With transition-state theory on rev-vdW-DF2//r2SCAN+rVV10, we obtain for the etch step (*O)2SiF2 + HCl(g) → (*O)SiClF2 + *OH (HCl breaking the Si-O back bond; once the site has reacted with 1 HF) on amorphous SiO2 slab with an areal density of 4.1 OH per nm² (reactant-state bonds at one Si centre: r(Si–F) = 1.57/1.58 Å, r(Si–O) = 1.59/1.61 Å, cell area = 1.45 nm²) (remark: r2SCAN+rVV10 missed its lab check on barriers; one patch of a glass that a learned potential made; one site of one small amorphous model; the surface is metastable, as it has a lower form) a common logarithm of the reaction frequency per free site in s⁻¹ at 25 °C, gas supplied at 1 Torr of -13.7, a common logarithm of the reaction frequency per free site in s⁻¹ at 250 °C, gas supplied at 1 Torr of -6.9, a common logarithm of the reaction frequency per free site in s⁻¹ at 600 °C, gas supplied at 1 Torr of -3.1, a log10 of the kinetic constant in s⁻¹ for the adsorbed molecule passing over the barrier at 25 °C of -10.1, a log10 of the kinetic constant in s⁻¹ for the adsorbed molecule passing over the barrier at 250 °C of -0.8 and a log10 of the kinetic constant in s⁻¹ for the adsorbed molecule passing over the barrier at 600 °C of 4.2.

Calculations on a gold interstitial defect in beta-silicon nitride (spin-polarized, total moment 0 μB at charge state +1 and 1 μB at charge state 0) with DD-r2SCAN (remark: such values missed their lab check) yield a vertical photoluminescence energy for electron capture at charge +1 of 2.07 eV, an E_abs for electron photoemission to the conduction band from q = 0 (vertical) of 4.03 eV, a vertical photoluminescence energy for hole capture at charge 0 of 2.92 eV and a vertical absorption energy for exciting a valence band electron to the defect at charge +1 of 4.88 eV.

Calculations on interstitial H (charge 0; with a neutral H atom or a hole on O) in amorphous In-Ga-Zn oxide (In:Ga:Zn = 1:1:4) with r2SCAN (remark: not checked against measurements; a learned potential made the glass; such forms are almost never the stable ones; most sites ionize in HSE06) yield an average overall EPR linewidth (standard deviation) from In, Ga and H hyperfine interactions for 8 sites of 15.2 mT, a lowest root-mean-square width of the overall ESR hyperfine envelope from In, Ga and H nuclei among 8 sites of 11.2 mT, a greatest overall electron spin resonance rms line width due to In, Ga and H hyperfine structure among 8 sites of 25.3 mT and a 1σ variation in the total rms hyperfine broadening of the ESR spectrum by In, Ga and H nuclei over 8 sites of 4.7 mT.

With r2SCAN, we obtain for iron diffusion via vacancies in ruthenium aluminide (Pm-3m, No. 221) (on the Ru sublattice, in a pair with one Ru vacancy) a Bader charge on Fe at the saddle point of -0.14 e, a magnetic moment of Fe at the transition state of 2.79 μ_B, a V_rel (saddle point) of 2.9 Å^3, a minimum Fe-Al distance at the transition state of 2.64 Å and a minimum Fe-Ru distance at the transition state of 2.74 Å.

With PBEsol + Landauer transport, we obtain for the hcp Ru(0001) / Al-terminated θ-CuAl2(110) junction (layers bottom-up, 3:1 surface cells, max. strain 2.3%, close-packed directions parallel) (remark: the same calculation in r2SCAN missed its lab check on sharp joins of pure metals; an idealized interface) a RA product of 1.76 fΩ m², an average probability that an electron coming from the lower Ru is reflected of 76.7 %, a mean electron reflection probability for incidence from the upper CuAl2 of 58.2 % and a Landauer conductance per unit area of 0.3840 ×10¹⁵ S/m².

With r2SCAN + a Boltzmann size-effect model, we obtain for L12 scandium trialuminide ((110) surface orientation, in-plane transport direction orthogonal to [001], no grain boundaries, purely diffuse surface scattering) (remark: not checked against measurements; its bulk resistivity comes from a calculation that missed its lab check) a film resistivity ρ at t = 5 nm, T = 295 K of 15.7 μΩ-cm, a film resistivity ρ at t = 10 nm, T = 295 K of 11.3 μΩ-cm and a film resistivity ρ at t = 20 nm, T = 295 K of 8.72 μΩ-cm.

Calculations on CH2C* → CH2* + C* on N/Ti-terminated TiN(100) with harmonic transition-state theory on rev-vdW-DF2 (remark: this method missed its lab check on barriers; the surface itself rearranges; only an estimate, as no saddle converged) yield a log10(k1/s⁻¹), forward step, T = 200 °C of -5.2, a log10(k1/s⁻¹), forward step, T = 300 °C of -1.8, a log10(k1/s⁻¹), forward step, T = 400 °C of 0.6 and a log10 of the reverse rate constant in s⁻¹ at 300 °C, per site at unit coverages of 13.1.

Calculations on aluminum-doped Si3Ge (P-4m2) containing 3.8×10²⁰ cm⁻³ of substitutional Al_Si (1.04% of that sublattice) (ordered alloy, periodic array of neutral dopants, site beside 2 Si and 2 Ge, at the undoped r2SCAN lattice, site symmetry mm2, no spin-orbit coupling) with LAK on r2SCAN geometries (remark: not checked against measurements; another form is close in energy, and other methods may prefer it) yield a valence band maximum minus Fermi energy for the pristine crystal with an equal number of holes in the rigid-band picture of 0.182 eV and a N(EF) of the undoped host with rigid bands at the same hole concentration of 3.4e+21 per eV per cm³.